First-principles data

[r2SCAN+rVV10] SbTe2F6 in P-1, triclinic (remark: no self-trapped carrier was found): STH binding energy = 0.00 eV
[DFT-r2SCAN] Gd2Te3 in P-4m2: maximum local magnetic moment = 7.06 μ_B, magnetic polarization J = 0.00 T, FM stabilisation energy against the most favourable competing order = -2 meV per magnetic atom
[DFT-r2SCAN] tetragonal Fe3B in I-4, tetragonal: enthalpy of formation = -0.14 eV/atom
[TASK] trigonal LaSc3(BO3)4: theoretical band-gap energy = 5.51 eV
[DFT-r2SCAN] NiFeV4O12(110) slab in C2, monoclinic: specific surface energy = 0.40 J/m2
[DFT-r2SCAN] GdFeNi4 in Cmmm, (131) surface: specific surface energy = 2.03 J/m2
[DFT-r2SCAN] Zr4Al3(10-10) slab in P6/mmm, hexagonal: specific surface energy = 1.95 J/m2
[DFT-r2SCAN] TaFe3Ni12 in P4/mmm: enthalpy of formation = -0.16 eV/atom
[the study of a defect in HSE06 (with r2SCAN's lattice and size correction)] monoclinic ZrO2, molybdenum-for-zirconium substitution: HSE06 donor ionization energy = 2.59 eV, acceptor transition level of the defect above the valence band maximum (HSE06) = 4.63 eV, deepest defect level from the nearest band edge (HSE06) = 2.59 eV
[r2SCANh] Sr20BiAu7O32 in I-42m, tetragonal: theoretical band gap including spin-orbit coupling = 1.12 eV, density ρ = 7.02 g/cm3, energy relative to competing phases = 41 meV per atom
[DFT-HSE06] CsAlSe2 in C2/c, monoclinic: theoretical smallest direct gap = 3.59 eV, theoretical band gap including spin-orbit coupling = 3.57 eV
[DFT-r2SCAN] SrMg9Pt2 in I4_1/amd, tetragonal: magnetization M = 0.00 μ_B/atom